Computed values

[rev-vdW-DF2] Hf4S5SeTe2 [Pm], sheet, 1 layer (remark: doubtful): work function φ = 5.06 eV
[HSE06] tetragonal RhPd₅ [P4/mmm, No. 123], (110)-oriented surface, 7.7 Å thick layer: work function φ = 5.13 eV
[WC] Cu₂Al, thin (001)-oriented layer, thickness: approx. 11 Å: work function φ = 4.55 eV
[HSE06] orthorhombic Y₃Co [Pnma, No. 62], (001)-oriented surface, 15.4 Å thick layer: work function φ = 3.27 eV
[r2SCAN+rVV10] V4ZnGeC2 [P-6m2], (11-20) surface, 5.9 Å film: work function φ = 4.02 eV
[PBEsol] orthorhombic W₇Ag [Cmmm, No. 65], (100)-oriented surface, 7.9 Å thick layer: work function φ = 4.32 eV
[TM] cubic ScAuAgGa [F4̄3m, No. 216], (110)-oriented surface, 6.9 Å thick layer (remark: doubtful: the cells may differ in a second way, such as a distortion that only some of them made, so their differences needn't come from the stated change): work function φ = 4.16 eV
[LDA] CuAl5, (110) film, about 9 Å thick ({111} on the underlying cubic axes), with In for the outermost Al: work function φ = 4.19 eV
[PBEsol] tetragonal ZrAlMoN₃ [I4mm, No. 107], (110)-oriented surface, 8.6 Å thick layer: work function φ = 3.08 eV
[PBEsol] rhombohedral FeCo₄Ni₂ [R3m, No. 160], (112̄0)-oriented surface, 4.9 Å thick layer: work function φ = 4.46 eV
[LDA] monoclinic In₄Bi [C2/m, No. 12], (001)-oriented surface, 11.0 Å thick layer: work function φ = 3.99 eV
[r2SCAN-L] monoclinic CoRhAs₂ [P2₁/m, No. 11], (010)-oriented surface, 5.3 Å thick layer: work function φ = 4.85 eV